Computed values

cubic In₂O₃, pair made of Mg at the In position and N at the O position, charge +1, spin 1/2, on the In site with 6 O at a mean 2.19 Å, about C1 symmetry, nucleus: In with 5 O at 2.16 to 2.20 Å and 1 N at 2.27 Å, 2.27 Å from the atom with the most spin / DFT-HSE06 (remark: the isotropic part lacks core polarization) / A(¹¹⁵In) principal value (smallest in magnitude): -107 MHz / principal ¹¹⁵In hyperfine coupling constant of intermediate magnitude: -116 MHz / ¹¹⁵In HFC tensor principal value of greatest magnitude: -119 MHz
monoclinic HfO₂, pair made of In at the Hf position and a Li interstitial defect, charge -1, spin 1/2, about C1 symmetry, nucleus: In with 7 O at 2.14 to 2.42 Å and 1 Li at 2.42 Å, part of the defect, 4.95 Å from the atom with the most spin / DFT-HSE06 (remark: this charge is never the stable one; the isotropic part lacks core polarization) / A(¹¹⁵In) principal value (smallest in magnitude): 12.3 MHz / principal ¹¹⁵In hyperfine coupling constant of intermediate magnitude: 12.5 MHz / ¹¹⁵In HFC tensor principal value of greatest magnitude: 12.6 MHz
In1 P1, Na at the In position, charge -1, spin 1/2, about C3v symmetry, nucleus: In with 4 P at 2.55 to 2.57 Å, 2.56 Å from the atom with the most spin, mean of 3 alike / DFT-HSE06 (remark: the isotropic part lacks core polarization) / A(¹¹⁵In) principal value (smallest in magnitude): -98.9 MHz / principal ¹¹⁵In hyperfine coupling constant of intermediate magnitude: -102 MHz / ¹¹⁵In HFC tensor principal value of greatest magnitude: -109 MHz